Calculated properties

With BEEF-vdW, we obtain for Co6GdLaB4 (#191) a DOS near E_F (about ±0.4 eV) of 0.634 states/eV per atom, a spin polarization near the Fermi level of 1.42 % and a largest local spin magnetic moment μ_spin of 6.754 μ_B.

With HSE06, we obtain for AuCaSb (F-43m) a DOS near E_F (about ±0.4 eV) of 0.029 states/eV per atom and a highest phonon frequency at q = 0 for the cell used in the calculation of 203.4 cm-1.

Experiment gives Mn2YSi2 (phase not stated) an ordered moment of 1.8 μB (for Mn, 80 K, approximate, common to the compound series, neutron diffraction). Calculations on Mn2YSi2 (#69) with r2SCAN+rVV10 yield a DOS near E_F (about ±0.4 eV) of 0.526 states/eV per atom, a spin polarization near the Fermi level of -25.88 % and a largest local spin magnetic moment μ_spin of 2.424 μ_B.

Calculations on SnHfTe3S (#2) with r2SCAN+D3(BJ) yield a DOS near E_F (about ±0.4 eV) of 0.370 states/eV per atom and a mixing enthalpy with respect to C2/m HfSnS4 and C2/m HfSnTe4 of 10 meV per atom.

With r2SCAN, we obtain for GaZnY2 (#71) a DOS near E_F (about ±0.4 eV) of 0.569 states/eV per atom and a highest phonon frequency at q = 0 for the cell used in the calculation of 190.1 cm-1.

With EV93, we obtain for Sn3Zn5Se8 (#166) a DOS near E_F (about ±0.4 eV) of 0.148 states/eV per atom.

With PBEsol, we obtain for Sc8Zr2ZnIn (I4/mmm) a DOS near E_F (about ±0.4 eV) of 1.298 states/eV per atom, a polycrystalline shear modulus in the Voigt-Reuss-Hill approximation of 37.51 GPa, a Young's modulus E in the Hill approximation of 95.00 GPa, a C11 of 98.93 GPa, a C12 of 43.31 GPa and a C13 of 57.92 GPa.

With AM05, we obtain for Ge3Sn11 (#160) a DOS near E_F (about ±0.4 eV) of 0.115 states/eV per atom.

With LDA, we obtain for PdFe2Ti3 (#123) a DOS near E_F (about ±0.4 eV) of 0.792 states/eV per atom.

Calculations on MgYAl4 (P-3m1) with HSE06 yield a DOS near E_F (about ±0.4 eV) of 0.386 states/eV per atom.

Calculations on NbMg2O3 (#12) (fixed Mg2VO3 cell) with vdW-DF-cx+U yield a DOS near E_F (about ±0.4 eV) of 0.161 states/eV per atom.

With rev-vdW-DF2, we obtain for RhFeSrP2 (#119) a DOS near E_F (about ±0.4 eV) of 0.476 states/eV per atom.

With PBEsol, we obtain for alpha-Sn (Fd-3m) a DOS near E_F (about ±0.4 eV) of 0.092 states/eV per atom.

With SOGGA, we obtain for Al3Au6Nb2Ta (#65) a DOS near E_F (about ±0.4 eV) of 0.481 states/eV per atom.

Calculations on Sr2PN (#8) with PBEsol yield a DOS near E_F (about ±0.4 eV) of 0.480 states/eV per atom, a polycrystalline shear modulus in the Voigt-Reuss-Hill approximation of 15.84 GPa, a Young's modulus E in the Hill approximation of 41.24 GPa, a highest phonon frequency at q = 0 for the cell used in the calculation of 860.6 cm-1, a Poisson's ratio (Hill) of 0.301 and a longitudinal sound velocity v_l (polycrystalline) of 3.946 km/s.

Calculations on WRu (P-1) with LDA yield a DOS near E_F (about ±0.4 eV) of 0.789 states/eV per atom, a Drude plasma energy ħω_p averaged over directions of 5.372 eV and a directionally averaged resistivity–mean free path product of 9.824 10⁻¹⁶ Ω m².